rhombohedral ordered Ga₀.₇₅Al₀.₂₅P₀.₇₅As₀.₂₅ (R3m, no. 160), biaxially strained by +2% in the (0001) plane / GFN1-xTB (tight binding) / ΔE vs. the undeformed cell: 7.711 meV per atom / mean in-plane stress (negative in compression): 2.678 GPa
triclinic Al₂Ga₄P₃As₃ (P1, no. 1), -1% uniaxial deformation along [010] / PBEsol / ΔE vs. the undeformed cell: 0.815 meV per atom / uniaxial stress (+ tensile, − compressive): -1.211 GPa